| Compound | Symmetry | Case | Functional | Remark | Formation energy [eV per atom] |
|---|---|---|---|---|---|
| Sr2SiS4 | No. 11 | - | optB88-vdW | - | -1.91 |
| GaRuLa3 | No. 69 | - | r2SCAN | - | -0.45 |
| Cr4GdC4 | No. 87 | - | SevenNet-0 (machine-learned potential) | - | -0.27 |
| LuCoGe3 | I4mm | - | r2SCAN | - | -0.39 |
| Al10In2AsP7Sb4 | No. 8 | - | SCAN | doubtful: it includes the strain energy of another functional's geometry | -0.41 |
| Al4CuNi2 | No. 166 | - | LDA | doubtful: it includes the strain energy of another functional's geometry | -0.29 |
| Ni2PdHf3 | No. 123 | - | MACE-MPA-0 (machine-learned potential) | - | -0.50 |
| Ru2PbBaO6 | No. 156 | - | vdW-DF2 | doubtful: it includes the strain energy of another functional's geometry | -1.66 |
| Sn3Ni3In | No. 8 | - | PBEsol | - | -0.26 |
| Ni3Fe5Mn2 | No. 10 | - | r2SCAN | doubtful: it includes the strain energy of another functional's geometry | 0.16 |
| WHfO5 | No. 12 | Cm ordering, 86% unlike pairs | PBEsol | - | -2.78 |
| ordered NbMn2Ge0.5Si0.5 | No. 123 | - | HSE06 | - | 0.57 |